Relaxed structures from a DFT study of Co substituting for Al at the coincidence interface of RuAl(110) with Ta-terminated WC-type TaN(0001)

They can include metastable forms and reference structures, such as a clean host or a free molecule. Learned potentials proposed many of the starting structures, and made any amorphous part.

A periodic cell (Al71CoN60Ru72Ta80, net moment 3.5 μB), relaxed in r2SCAN with the first 64 atoms held:
284
Lattice="5.9655 8.4365 0 -11.931 8.4365 0 0.6049 -0.4314 24.0188" pbc="T T T"
Ru -0.198 3.877 0.05
Ru 2.674 3.873 0.046
Ru -9.371 7.977 0.029
Ru 2.785 8.096 0.05
Ru 5.657 8.091 0.046
Ru -6.388 12.195 0.029
Ru -3.021 3.96 0.136
Ru -6.536 7.944 0.085
Ru -0.039 8.178 0.136
Ru -3.553 12.163 0.085
Al -7.869 5.762 0.229
Al -4.887 9.981 0.229
Al 1.196 1.733 0.281
Al -4.742 5.963 0.293
Al 4.179 5.951 0.281
Al -1.648 6.105 0.28
Al -1.759 10.181 0.293
Al 1.334 10.323 0.28
Al -1.744 1.773 0.514
Al 1.239 5.992 0.514
Al -7.832 10.123 0.498
Al -4.849 14.341 0.498
N -7.121 5.087 20.329
N -4.138 9.305 20.329
N 0.288 2.91 20.411
N 2.993 4.179 20.408
N -2.124 4.574 20.388
N 0.577 5.854 20.417
N -4.454 6.329 20.361
N -9.497 6.762 20.38
N 3.271 7.128 20.411
N -1.829 7.568 20.38
N -6.803 8.029 20.374
N 5.976 8.397 20.408
N 0.858 8.792 20.388
N -9.223 9.69 20.395
N 3.56 10.072 20.417
N -1.472 10.547 20.361
N -6.514 10.981 20.38
N 1.154 11.786 20.38
N -3.82 12.247 20.374
N -6.24 13.908 20.395
Ta -5.48 4.962 21.841
Ta -7.744 6.663 21.811
Ta -5.074 7.925 21.828
Ta -2.498 9.18 21.841
Ta -4.761 10.881 21.811
Ta -2.091 12.143 21.828
Ta -0.699 1.495 21.908
Ta 2.005 2.802 21.868
Ta -3.192 3.158 21.86
Ta -0.463 4.375 21.855
Ta 2.284 5.713 21.908
Ta -2.798 6.119 21.855
Ta 4.987 7.02 21.868
Ta -0.21 7.376 21.86
Ta -10.173 8.265 21.854
Ta 2.52 8.593 21.855
Ta -7.499 9.578 21.879
Ta 0.185 10.337 21.855
Ta -7.19 12.484 21.854
Ta -4.517 13.796 21.879
Ru -2.602 7.623 24.012
Ru 0.381 11.841 24.012
Al -4.738 3.883 2.292
Ru -6.28 5.935 2.284
Ru -3.241 5.975 2.321
Al -10.754 8.019 2.335
Al -4.773 8.025 2.269
Al -1.754 8.102 2.288
Ru -6.261 10.119 2.337
Ru -3.298 10.153 2.284
Ru -0.257 10.194 2.321
Al -7.77 12.237 2.336
Al -1.79 12.243 2.272
Ru -3.279 14.337 2.337
Ru -0.242 1.742 2.411
Al -1.718 3.865 2.391
Al 1.212 3.881 2.357
Ru -0.286 5.992 2.386
Ru 2.741 5.96 2.411
Al -7.815 8.032 2.362
Al 1.266 8.083 2.39
Al 4.196 8.1 2.358
Ru -9.307 10.165 2.392
Ru 2.697 10.21 2.387
Al -4.832 12.251 2.365
Ru -6.323 14.383 2.393
Al -4.764 5.948 4.438
Ru -9.258 8.048 4.438
Ru -6.25 8.041 4.411
Ru -3.266 8.057 4.41
Al -1.779 10.166 4.434
Ru -6.276 12.263 4.441
Ru -3.265 12.256 4.415
Ru -0.285 12.279 4.417
Al -1.772 1.75 4.515
Al 1.196 1.743 4.54
Ru 2.696 3.846 4.462
Ru -3.264 3.86 4.456
Ru -0.284 3.863 4.482
Al -7.746 5.936 4.451
Al -1.778 5.967 4.505
Al 1.211 5.967 4.514
Al 4.179 5.961 4.54
Ru -0.281 8.075 4.452
Ru 2.699 8.082 4.482
Ru 5.68 8.064 4.463
Al -7.749 10.152 4.464
Al -4.764 10.153 4.452
Al 1.204 10.187 4.504
Al -4.765 14.369 4.465
Al -4.765 8.047 6.518
Al -7.744 8.051 6.494
Al -1.775 8.051 6.547
Al -4.763 12.266 6.493
Al -1.781 12.265 6.529
Ru -0.292 1.755 6.623
Al -4.762 3.835 6.551
Al -1.785 3.859 6.606
Al 1.206 3.858 6.57
Ru -6.262 5.943 6.565
Ru -3.279 5.953 6.599
Ru -0.281 5.964 6.628
Ru 2.69 5.973 6.622
Al -10.714 8.074 6.558
Al 1.197 8.076 6.606
Al 4.189 8.076 6.571
Ru -6.255 10.149 6.574
Ru -3.278 10.144 6.558
Ru -9.213 10.181 6.585
Ru -0.296 10.163 6.59
Ru 2.7 10.183 6.628
Al -7.734 12.291 6.556
Ru -6.23 14.399 6.586
Ru -3.269 14.377 6.569
Ru -9.161 8.061 8.638
Al -1.851 10.144 8.644
Ru -6.199 12.281 8.636
Ru -3.325 12.274 8.625
Al 1.276 1.755 8.666
Ru -3.298 3.835 8.747
Ru -0.259 3.874 8.727
Ru 2.702 3.883 8.671
Al -7.751 5.912 8.68
Al -4.832 5.911 8.654
Al 4.255 5.976 8.665
Ru -3.294 8.012 8.683
Ru -6.275 8.052 8.665
Ru -0.327 8.055 8.744
Ru 2.722 8.093 8.727
Ru 5.689 8.101 8.672
Al -4.773 10.144 8.677
Al -7.721 10.206 8.692
Ru -0.292 12.228 8.673
Al -4.737 14.427 8.691
Al -1.757 1.777 8.764
Al -1.794 5.922 8.75
Al 1.224 6 8.763
Al 1.189 10.138 8.75
Al -10.676 8.107 10.53
Al -1.853 12.242 10.515
Al -7.698 12.329 10.531
Co -4.83 8.02 10.59
Al -1.763 3.865 10.743
Al 1.215 8.084 10.744
Al -4.745 12.285 10.743
Al -4.88 3.649 10.788
Al 1.343 4.001 10.769
Al -1.907 7.866 10.799
Al -7.727 8.065 10.77
Al 4.326 8.219 10.769
Ru -0.033 1.86 10.915
Ru -3.575 5.854 10.934
Ru 2.946 6.082 10.915
Ru -0.576 10.063 10.923
Ru -6.363 5.882 11.013
Ru -0.218 5.946 11.04
Ru -3.407 10.075 10.976
Ru -9.133 10.21 10.988
Ru -6.248 10.194 10.991
Ru 2.762 10.165 11.041
Ru -6.152 14.426 10.992
Ru -3.274 14.42 10.977
Ta -5.115 7.885 13.099
Ta -2.137 12.11 13.146
Ta -0.804 1.467 13.21
Ta 1.92 2.695 13.21
Ta -3.092 3.26 13.208
Ta -0.412 4.425 13.204
Ta -5.368 4.953 13.227
Ta 2.178 5.686 13.211
Ta -2.692 6.222 13.204
Ta -7.794 6.584 13.186
Ta 4.901 6.912 13.21
Ta -0.111 7.482 13.21
Ta -10.251 8.256 13.151
Ta 2.569 8.641 13.205
Ta -2.387 9.184 13.219
Ta -7.546 9.568 13.181
Ta 0.292 10.434 13.205
Ta -4.805 10.816 13.181
Ta -7.265 12.473 13.152
Ta -4.561 13.779 13.179
N -7.113 5.076 14.649
N -4.423 6.341 14.642
N -6.833 8.012 14.628
N -4.137 9.289 14.635
N -9.257 9.668 14.648
N -6.55 10.939 14.637
N -3.854 12.232 14.64
N -6.274 13.887 14.649
N -3.569 15.157 14.638
N 0.259 2.882 14.679
N -4.738 3.384 14.709
N 2.961 4.17 14.652
N -2.071 4.625 14.689
N 0.553 5.869 14.683
N 3.241 7.1 14.68
N -1.756 7.606 14.707
N 5.944 8.387 14.652
N 0.911 8.843 14.692
N 3.537 10.086 14.683
N -1.437 10.554 14.65
Ta -5.147 7.879 16.047
Ta -0.708 1.501 16.098
Ta 1.979 2.775 16.088
Ta -3.073 3.214 16.1
Ta -0.402 4.46 16.099
Ta -5.446 4.924 16.085
Ta 2.274 5.719 16.099
Ta -2.765 6.181 16.088
Ta -7.838 6.608 16.063
Ta 4.961 6.993 16.088
Ta -0.091 7.433 16.1
Ta -10.245 8.265 16.063
Ta 2.581 8.678 16.1
Ta -2.465 9.142 16.081
Ta -7.549 9.545 16.067
Ta 0.218 10.398 16.092
Ta -4.855 10.824 16.062
Ta -2.164 12.097 16.054
Ta -7.262 12.483 16.063
Ta -4.566 13.764 16.07
N 0.293 2.91 17.541
N 2.985 4.185 17.533
N -2.086 4.612 17.536
N -7.143 5.06 17.503
N 0.595 5.867 17.543
N -4.459 6.328 17.512
N 3.275 7.128 17.541
N -1.782 7.577 17.529
N -6.84 8.017 17.503
N 5.967 8.403 17.533
N 0.897 8.83 17.537
N -4.161 9.278 17.5
N -9.238 9.676 17.521
N 3.578 10.085 17.543
N -1.477 10.546 17.513
N -6.553 10.955 17.51
N 1.201 11.796 17.53
N -3.857 12.235 17.505
N -6.255 13.894 17.521
N -3.571 15.174 17.51
Ta -7.832 6.616 18.939
Ta -5.146 7.88 18.939
Ta -4.849 10.833 18.939
Ta -2.163 12.099 18.942
Ta -0.702 1.505 18.996
Ta 1.991 2.781 18.976
Ta -3.089 3.194 18.977
Ta -0.406 4.459 18.982
Ta -5.452 4.918 18.953
Ta 2.281 5.723 18.996
Ta -2.781 6.162 18.965
Ta 4.974 6.999 18.976
Ta -0.107 7.412 18.977
Ta -10.229 8.283 18.964
Ta 2.576 8.677 18.982
Ta -2.47 9.136 18.952
Ta -7.535 9.561 18.967
Ta 0.202 10.38 18.966
Ta -7.246 12.501 18.964
Ta -4.552 13.78 18.968

A periodic cell (Al71CoN60Ru72Ta80, net moment 3 μB), relaxed in r2SCAN with the first 64 atoms held:
284
Lattice="5.9655 8.4365 0 -11.931 8.4365 0 0.6049 -0.4314 24.0188" pbc="T T T"
Ru -0.198 3.877 0.05
Ru 2.674 3.873 0.046
Ru -9.371 7.977 0.029
Ru 2.785 8.096 0.05
Ru 5.657 8.091 0.046
Ru -6.388 12.195 0.029
Ru -3.021 3.96 0.136
Ru -6.536 7.944 0.085
Ru -0.039 8.178 0.136
Ru -3.553 12.163 0.085
Al -7.869 5.762 0.229
Al -4.887 9.981 0.229
Al 1.196 1.733 0.281
Al -4.742 5.963 0.293
Al 4.179 5.951 0.281
Al -1.648 6.105 0.28
Al -1.759 10.181 0.293
Al 1.334 10.323 0.28
Al -1.744 1.773 0.514
Al 1.239 5.992 0.514
Al -7.832 10.123 0.498
Al -4.849 14.341 0.498
N -7.121 5.087 20.329
N -4.138 9.305 20.329
N 0.288 2.91 20.411
N 2.993 4.179 20.408
N -2.124 4.574 20.388
N 0.577 5.854 20.417
N -4.454 6.329 20.361
N -9.497 6.762 20.38
N 3.271 7.128 20.411
N -1.829 7.568 20.38
N -6.803 8.029 20.374
N 5.976 8.397 20.408
N 0.858 8.792 20.388
N -9.223 9.69 20.395
N 3.56 10.072 20.417
N -1.472 10.547 20.361
N -6.514 10.981 20.38
N 1.154 11.786 20.38
N -3.82 12.247 20.374
N -6.24 13.908 20.395
Ta -5.48 4.962 21.841
Ta -7.744 6.663 21.811
Ta -5.074 7.925 21.828
Ta -2.498 9.18 21.841
Ta -4.761 10.881 21.811
Ta -2.091 12.143 21.828
Ta -0.699 1.495 21.908
Ta 2.005 2.802 21.868
Ta -3.192 3.158 21.86
Ta -0.463 4.375 21.855
Ta 2.284 5.713 21.908
Ta -2.798 6.119 21.855
Ta 4.987 7.02 21.868
Ta -0.21 7.376 21.86
Ta -10.173 8.265 21.854
Ta 2.52 8.593 21.855
Ta -7.499 9.578 21.879
Ta 0.185 10.337 21.855
Ta -7.19 12.484 21.854
Ta -4.517 13.796 21.879
Ru -2.602 7.623 24.012
Ru 0.381 11.841 24.012
Al -4.739 3.878 2.29
Ru -6.281 5.929 2.283
Ru -3.241 5.969 2.32
Al -10.756 8.013 2.335
Al -4.774 8.02 2.27
Al -1.755 8.096 2.29
Ru -6.262 10.113 2.335
Ru -3.298 10.147 2.283
Ru -0.259 10.188 2.321
Al -7.774 12.232 2.335
Al -1.792 12.238 2.27
Ru -3.28 14.331 2.337
Ru -0.244 1.734 2.411
Al -1.718 3.859 2.392
Al 1.21 3.875 2.357
Ru -0.287 5.985 2.387
Ru 2.738 5.953 2.411
Al -7.815 8.026 2.362
Al 1.263 8.077 2.393
Al 4.193 8.094 2.358
Ru -9.309 10.158 2.391
Ru 2.694 10.203 2.386
Al -4.833 12.245 2.363
Ru -6.325 14.376 2.392
Al -7.749 5.925 4.449
Al -4.764 5.937 4.434
Ru -9.26 8.04 4.437
Ru -6.25 8.031 4.413
Ru -3.268 8.047 4.414
Al -4.765 10.143 4.448
Al -1.782 10.155 4.434
Ru -6.278 12.256 4.438
Ru -3.268 12.25 4.412
Ru -0.287 12.264 4.413
Al -1.777 1.738 4.515
Al 1.192 1.732 4.539
Ru -3.268 3.844 4.455
Ru 2.692 3.835 4.461
Ru -0.287 3.851 4.484
Al 4.176 5.95 4.539
Al -1.781 5.953 4.505
Al 1.208 5.956 4.518
Ru -0.287 8.059 4.457
Ru 2.696 8.067 4.485
Ru 5.675 8.057 4.463
Al -7.749 10.143 4.46
Al 1.201 10.17 4.506
Al -4.769 14.363 4.465
Al -7.751 8.035 6.49
Al -4.764 8.03 6.529
Al -1.785 12.249 6.529
Al -4.768 12.254 6.491
Ru -0.298 1.745 6.626
Al -4.764 3.815 6.552
Al -1.785 3.841 6.612
Al 1.202 3.841 6.572
Ru -6.263 5.918 6.553
Ru -3.281 5.926 6.592
Ru -0.287 5.94 6.634
Ru 2.691 5.95 6.625
Al -1.779 8.031 6.556
Al -10.722 8.06 6.554
Al 1.196 8.056 6.609
Al 4.184 8.06 6.571
Ru -6.256 10.143 6.564
Ru -3.281 10.136 6.554
Ru -0.3 10.144 6.593
Ru -9.214 10.169 6.58
Ru 2.697 10.167 6.632
Al -7.743 12.276 6.558
Ru -6.237 14.385 6.587
Ru -3.275 14.363 6.566
Al -4.835 5.907 8.648
Ru -9.184 8.034 8.635
Ru -6.314 8.032 8.622
Al -1.854 10.126 8.648
Ru -6.212 12.259 8.633
Ru -3.336 12.251 8.626
Al 1.272 1.719 8.655
Ru -3.294 3.822 8.747
Ru 2.664 3.852 8.693
Al -7.758 5.888 8.672
Al 4.244 5.949 8.668
Ru -3.273 7.991 8.677
Ru 2.726 8.079 8.733
Ru 5.678 8.08 8.672
Al -4.777 10.109 8.674
Al -7.73 10.184 8.684
Ru -0.293 12.211 8.672
Al -4.748 14.402 8.688
Al -1.759 1.765 8.764
Ru -0.233 3.851 8.765
Al -1.788 5.9 8.756
Al 1.231 5.982 8.758
Ru -0.318 8.039 8.753
Al 1.189 10.124 8.752
Al -4.841 8.005 10.514
Al -10.695 8.077 10.532
Al -1.859 12.221 10.513
Al -7.716 12.292 10.537
Al -7.727 8.042 10.74
Al -4.758 12.266 10.74
Al -4.886 3.639 10.79
Al -1.764 3.858 10.756
Al -1.892 7.845 10.795
Al 1.223 8.073 10.751
Al 4.309 8.194 10.767
Ru -0.018 1.863 10.911
Co 1.355 3.947 10.871
Ru -3.56 5.829 10.933
Ru 2.92 6.025 10.9
Ru -0.573 10.045 10.932
Ru -6.383 5.851 10.989
Ru -0.153 5.911 11.03
Ru -3.401 10.072 10.991
Ru -9.153 10.163 10.969
Ru -6.268 10.19 10.979
Ru 2.757 10.153 11.046
Ru -6.167 14.406 10.992
Ru -3.285 14.403 10.979
Ta -5.111 7.895 13.149
Ta -10.241 8.265 13.149
Ta -2.126 12.112 13.15
Ta -0.806 1.477 13.197
Ta 1.911 2.735 13.181
Ta -3.094 3.266 13.214
Ta -0.412 4.44 13.204
Ta -5.358 4.972 13.223
Ta 2.18 5.698 13.211
Ta -2.681 6.22 13.211
Ta -7.786 6.589 13.182
Ta 4.911 6.916 13.21
Ta -0.117 7.48 13.207
Ta 2.571 8.645 13.209
Ta -2.376 9.19 13.22
Ta -7.559 9.569 13.169
Ta 0.296 10.443 13.209
Ta -4.806 10.804 13.181
Ta -7.258 12.484 13.155
Ta -4.559 13.781 13.173
N -7.11 5.082 14.647
N -6.836 8.018 14.633
N 5.948 8.396 14.647
N -4.128 9.299 14.647
N -9.258 9.675 14.639
N -6.553 10.945 14.636
N -3.852 12.234 14.637
N -6.273 13.89 14.648
N -3.568 15.162 14.635
N 0.262 2.888 14.672
N -4.736 3.39 14.71
N 2.962 4.181 14.651
N -2.073 4.63 14.694
N 0.557 5.875 14.685
N -4.417 6.341 14.655
N 3.246 7.108 14.682
N -1.756 7.609 14.711
N 0.911 8.848 14.689
N 3.538 10.091 14.682
N -1.434 10.559 14.656
Ta -0.706 1.506 16.094
Ta 1.981 2.778 16.079
Ta -3.071 3.218 16.102
Ta -0.4 4.464 16.099
Ta -5.445 4.927 16.087
Ta 2.277 5.725 16.099
Ta -2.763 6.185 16.095
Ta -7.837 6.612 16.063
Ta 4.964 6.998 16.087
Ta -0.09 7.436 16.101
Ta -5.146 7.883 16.054
Ta -10.243 8.27 16.059
Ta 2.583 8.682 16.101
Ta -2.462 9.146 16.086
Ta -7.549 9.549 16.064
Ta 0.22 10.402 16.094
Ta -4.855 10.83 16.063
Ta -2.162 12.101 16.055
Ta -7.261 12.488 16.062
Ta -4.565 13.767 16.068
N 0.295 2.912 17.538
N 2.985 4.187 17.531
N -2.084 4.614 17.538
N -7.142 5.063 17.503
N 0.597 5.869 17.543
N -4.458 6.331 17.515
N -9.535 6.741 17.509
N 3.277 7.131 17.541
N -1.78 7.58 17.532
N -6.84 8.02 17.503
N 5.969 8.407 17.531
N 0.898 8.832 17.538
N -4.16 9.281 17.503
N -9.238 9.68 17.518
N 3.58 10.087 17.542
N -1.475 10.549 17.515
N -6.553 10.958 17.51
N 1.203 11.798 17.532
N -3.856 12.238 17.505
N -6.254 13.898 17.521
Ta -7.832 6.617 18.939
Ta -5.146 7.882 18.942
Ta -4.849 10.835 18.939
Ta -2.163 12.1 18.942
Ta -0.701 1.507 18.994
Ta 1.992 2.783 18.974
Ta -3.088 3.195 18.977
Ta -0.405 4.46 18.982
Ta -5.452 4.92 18.954
Ta 2.282 5.725 18.996
Ta -2.78 6.163 18.966
Ta 4.975 7.001 18.975
Ta -0.106 7.413 18.977
Ta -10.229 8.285 18.962
Ta 2.577 8.679 18.982
Ta -2.469 9.138 18.953
Ta -7.535 9.563 18.966
Ta 0.203 10.381 18.966
Ta -7.246 12.502 18.963
Ta -4.552 13.781 18.967

A periodic cell (Al71CoN60Ru72Ta80, net moment 3.1 μB), relaxed in r2SCAN with the first 64 atoms held:
284
Lattice="5.9655 8.4365 0 -11.931 8.4365 0 0.6049 -0.4314 24.0188" pbc="T T T"
Ru -0.198 3.877 0.05
Ru 2.674 3.873 0.046
Ru -9.371 7.977 0.029
Ru 2.785 8.096 0.05
Ru 5.657 8.091 0.046
Ru -6.388 12.195 0.029
Ru -3.021 3.96 0.136
Ru -6.536 7.944 0.085
Ru -0.039 8.178 0.136
Ru -3.553 12.163 0.085
Al -7.869 5.762 0.229
Al -4.887 9.981 0.229
Al 1.196 1.733 0.281
Al -4.742 5.963 0.293
Al 4.179 5.951 0.281
Al -1.648 6.105 0.28
Al -1.759 10.181 0.293
Al 1.334 10.323 0.28
Al -1.744 1.773 0.514
Al 1.239 5.992 0.514
Al -7.832 10.123 0.498
Al -4.849 14.341 0.498
N -7.121 5.087 20.329
N -4.138 9.305 20.329
N 0.288 2.91 20.411
N 2.993 4.179 20.408
N -2.124 4.574 20.388
N 0.577 5.854 20.417
N -4.454 6.329 20.361
N -9.497 6.762 20.38
N 3.271 7.128 20.411
N -1.829 7.568 20.38
N -6.803 8.029 20.374
N 5.976 8.397 20.408
N 0.858 8.792 20.388
N -9.223 9.69 20.395
N 3.56 10.072 20.417
N -1.472 10.547 20.361
N -6.514 10.981 20.38
N 1.154 11.786 20.38
N -3.82 12.247 20.374
N -6.24 13.908 20.395
Ta -5.48 4.962 21.841
Ta -7.744 6.663 21.811
Ta -5.074 7.925 21.828
Ta -2.498 9.18 21.841
Ta -4.761 10.881 21.811
Ta -2.091 12.143 21.828
Ta -0.699 1.495 21.908
Ta 2.005 2.802 21.868
Ta -3.192 3.158 21.86
Ta -0.463 4.375 21.855
Ta 2.284 5.713 21.908
Ta -2.798 6.119 21.855
Ta 4.987 7.02 21.868
Ta -0.21 7.376 21.86
Ta -10.173 8.265 21.854
Ta 2.52 8.593 21.855
Ta -7.499 9.578 21.879
Ta 0.185 10.337 21.855
Ta -7.19 12.484 21.854
Ta -4.517 13.796 21.879
Ru -2.602 7.623 24.012
Ru 0.381 11.841 24.012
Al -4.738 3.883 2.291
Ru -6.281 5.935 2.283
Ru -3.242 5.975 2.321
Al -10.756 8.02 2.334
Al -4.775 8.025 2.269
Al -1.756 8.101 2.291
Ru -6.264 10.119 2.336
Ru -3.299 10.153 2.283
Ru -0.26 10.193 2.321
Al -7.774 12.238 2.335
Al -1.792 12.243 2.271
Ru -3.28 14.338 2.336
Ru -0.245 1.742 2.412
Al -1.72 3.865 2.393
Al 1.209 3.882 2.36
Ru -0.288 5.991 2.387
Ru 2.739 5.959 2.412
Al -7.817 8.032 2.362
Al 1.263 8.083 2.392
Al 4.193 8.1 2.359
Ru -9.308 10.166 2.391
Ru 2.695 10.21 2.387
Al -4.834 12.251 2.362
Ru -6.327 14.384 2.392
Al -7.749 5.936 4.449
Al -4.767 5.946 4.434
Ru -9.263 8.049 4.437
Ru -6.251 8.042 4.411
Ru -3.272 8.054 4.415
Al -4.766 10.154 4.448
Al -1.785 10.164 4.434
Ru -6.28 12.268 4.437
Ru -3.269 12.26 4.412
Ru -0.288 12.274 4.415
Al 1.193 1.748 4.539
Al -1.776 1.751 4.518
Ru 2.692 3.849 4.464
Ru -3.269 3.856 4.458
Ru -0.288 3.865 4.486
Al -1.782 5.966 4.508
Al 1.208 5.969 4.516
Al 4.175 5.966 4.542
Ru -0.286 8.071 4.457
Ru 2.694 8.086 4.485
Ru 5.677 8.071 4.463
Al -7.754 10.154 4.464
Al 1.199 10.185 4.505
Al -4.771 14.373 4.463
Al -4.769 8.044 6.527
Al -7.751 8.051 6.487
Al -4.769 12.27 6.489
Al -1.788 12.263 6.528
Ru -0.293 1.764 6.627
Al -4.761 3.831 6.561
Al -1.788 3.857 6.614
Al 1.195 3.861 6.58
Ru -6.264 5.932 6.556
Ru -3.285 5.937 6.597
Ru -0.286 5.96 6.634
Ru 2.685 5.976 6.627
Al -1.783 8.048 6.553
Al -10.725 8.078 6.555
Al 1.194 8.076 6.607
Al 4.184 8.081 6.57
Ru -3.284 10.15 6.556
Ru -9.221 10.184 6.587
Ru -6.259 10.159 6.564
Ru -0.303 10.161 6.592
Ru 2.693 10.188 6.63
Al -7.741 12.296 6.556
Ru -6.235 14.403 6.587
Ru -3.276 14.378 6.564
Ru -6.321 8.049 8.621
Ru -9.185 8.062 8.628
Al -1.856 10.143 8.649
Ru -6.206 12.279 8.631
Ru -3.335 12.267 8.624
Al 1.26 1.762 8.668
Ru 2.689 3.884 8.674
Al -7.763 5.907 8.674
Al -4.834 5.919 8.651
Al 4.251 5.975 8.667
Ru -3.285 8.014 8.669
Ru -0.317 8.058 8.75
Ru 2.719 8.094 8.729
Ru 5.682 8.101 8.673
Al -4.783 10.128 8.675
Al 1.185 10.145 8.748
Al -7.729 10.207 8.689
Ru -0.293 12.228 8.669
Al -4.744 14.423 8.689
Al -1.755 1.774 8.757
Ru -3.273 3.832 8.786
Ru -0.297 3.886 8.774
Al -1.803 5.934 8.758
Al 1.223 6 8.765
Al -4.848 8.017 10.51
Al -10.683 8.109 10.529
Al -1.86 12.238 10.512
Al -7.703 12.326 10.531
Al -7.742 8.063 10.743
Al 1.224 8.1 10.745
Al -4.758 12.28 10.743
Al -4.898 3.647 10.794
Al 1.345 4.015 10.783
Al -1.917 7.871 10.79
Al 4.327 8.224 10.773
Ru -0.052 1.89 10.918
Co -1.764 3.885 10.887
Ru -3.555 5.826 10.932
Ru 2.95 6.088 10.919
Ru -0.582 10.061 10.932
Ru -6.381 5.869 10.983
Ru -0.22 5.963 11.037
Ru -3.405 10.083 10.989
Ru -9.148 10.206 10.986
Ru -6.27 10.201 10.98
Ru 2.782 10.189 11.024
Ru -6.155 14.426 10.992
Ru -3.282 14.419 10.979
Ta -5.107 7.895 13.146
Ta -10.246 8.252 13.149
Ta -2.126 12.111 13.149
Ta -0.806 1.461 13.207
Ta 1.926 2.69 13.209
Ta -3.095 3.262 13.203
Ta -0.425 4.397 13.191
Ta -5.357 4.974 13.222
Ta 2.169 5.684 13.207
Ta -2.679 6.225 13.205
Ta -7.786 6.585 13.182
Ta 4.902 6.91 13.21
Ta -0.106 7.471 13.201
Ta 2.567 8.645 13.198
Ta -2.373 9.188 13.221
Ta -7.54 9.562 13.177
Ta 0.305 10.445 13.207
Ta -4.803 10.807 13.181
Ta -7.264 12.471 13.152
Ta -4.558 13.779 13.177
N -7.108 5.08 14.647
N -6.833 8.014 14.637
N -4.125 9.299 14.647
N -9.255 9.666 14.647
N -6.549 10.938 14.638
N -3.851 12.231 14.638
N -6.274 13.885 14.648
N -3.567 15.157 14.637
N 0.258 2.878 14.675
N -4.738 3.39 14.709
N 2.962 4.168 14.65
N -2.069 4.622 14.682
N 0.556 5.867 14.68
N -4.415 6.338 14.652
N 3.242 7.099 14.676
N -1.753 7.606 14.707
N 5.946 8.384 14.652
N 0.913 8.844 14.689
N 3.538 10.085 14.68
N -1.431 10.557 14.654
Ta -0.707 1.499 16.096
Ta 1.979 2.774 16.086
Ta -3.072 3.214 16.099
Ta -0.4 4.46 16.095
Ta -5.443 4.925 16.086
Ta 2.275 5.718 16.096
Ta -2.761 6.18 16.091
Ta -7.836 6.609 16.064
Ta 4.962 6.992 16.086
Ta -0.089 7.432 16.098
Ta -5.143 7.881 16.053
Ta -10.243 8.264 16.062
Ta 2.582 8.678 16.098
Ta -2.46 9.143 16.085
Ta -7.547 9.545 16.069
Ta 0.221 10.399 16.093
Ta -4.853 10.827 16.064
Ta -2.161 12.099 16.054
Ta -7.261 12.483 16.062
Ta -4.565 13.763 16.069
N 0.294 2.909 17.539
N 2.985 4.185 17.532
N -2.084 4.612 17.535
N -7.141 5.061 17.503
N 0.596 5.866 17.541
N -4.456 6.329 17.514
N 3.276 7.128 17.54
N -1.779 7.578 17.53
N -6.838 8.017 17.505
N 5.968 8.403 17.532
N 0.898 8.829 17.536
N -4.158 9.279 17.503
N -9.237 9.676 17.521
N 3.579 10.084 17.541
N -1.474 10.547 17.514
N -6.552 10.956 17.51
N 1.203 11.796 17.531
N -3.855 12.235 17.505
N -6.255 13.894 17.521
N -3.569 15.174 17.51
Ta -7.831 6.616 18.939
Ta -5.145 7.881 18.942
Ta -4.848 10.834 18.939
Ta -2.162 12.099 18.942
Ta -0.701 1.505 18.995
Ta 1.991 2.781 18.975
Ta -3.088 3.194 18.976
Ta -0.405 4.459 18.98
Ta -5.451 4.919 18.953
Ta 2.281 5.723 18.995
Ta -2.78 6.162 18.965
Ta 4.974 6.999 18.975
Ta -0.106 7.412 18.976
Ta -10.229 8.283 18.963
Ta 2.577 8.677 18.981
Ta -2.468 9.137 18.953
Ta -7.535 9.562 18.967
Ta 0.203 10.38 18.966
Ta -7.246 12.501 18.963
Ta -4.552 13.78 18.967
